First-principles data

Calculations on a neutral Ba vacancy in Ba2Ag4SnGe3 in P-4m2 (30-atom cell) with DFT-PBEsol yield a mean density of states in a window of roughly ±0.4 eV centred on E$_{F}$ of 0.503 states/eV per atom. With DFT-r2SCAN, we obtain for a (010)-oriented film of RuIrCo$_{3}$ (roughly 7 angstroms thick, using the ordered phase's crystallographic axes, outermost cobalt atoms replaced by nickel) a net magnetic moment μ of 1.1 μ_B/atom.